Bi10Te3 (R-3m) was studied in DFT-r2SCAN, where its E-modulus equals 38 GPa.
Within DFT-HSE06, Sr2HoSbO6 (Fm-3m) (remark: 4f levels left out) is found to have a theoretical energy band gap of 5.46 eV.